{"formula": "Sc3Cu4", "sg": "I4/mmm, tetragonal", "case": "-0.8% (001) biaxial strain", "xc": "HSE06", "magnetization M [Bohr magnetons per atom]": 0.15}
{"formula": "TaTi5C4", "sg": "P3m1, trigonal", "xc": "AM05", "magnetization M [Bohr magnetons per atom]": 0.04}
{"formula": "CrAu4", "sg": "I4/m, tetragonal", "case": "magnetic ordering: UUD", "xc": "r²SCAN", "magnetization M [Bohr magnetons per atom]": 0.27}
{"formula": "RhCo7", "sg": "P-6m2, hexagonal", "xc": "r2SCAN+rVV10", "magnetization M [Bohr magnetons per atom]": 1.68}
{"formula": "Fe2PtNiN", "sg": "P4/mmm, tetragonal", "case": "at p = 10 GPa", "xc": "HSE06", "remark": "doubtful: the cells may be in different spin or electronic states, so their differences needn't come from the stated change", "magnetization M [Bohr magnetons per atom]": 1.31}
{"formula": "VMnAl2", "sg": "P4/mmm, tetragonal", "case": "+3% (001) biaxial strain", "xc": "PBEsol", "magnetization M [Bohr magnetons per atom]": 0.50}
{"formula": "BaMoWO6", "sg": "P-31c, trigonal", "xc": "PBEsol", "magnetization M [Bohr magnetons per atom]": 0.22}
{"formula": "W2FeB2", "sg": "P4/mbm, tetragonal", "xc": "LDA", "magnetization M [Bohr magnetons per atom]": 0.31}